DFT results

1. the reaction SiH3Cl* → SiH2Cl* + H* on Si-terminated hexagonal MoSi2(10-11): harmonic transition-state theory on r2SCAN+rVV10//rev-vdW-DF2 (remark: the same calculation in rev-vdW-DF2 missed its lab check on barriers; a pose with a barely broken bond is lower; the saddle is mainly another motion than the bond's breaking; further bonds break past the saddle) log10 of the backward rate constant in s⁻¹ (300 °C, per site at unit coverages) 2.0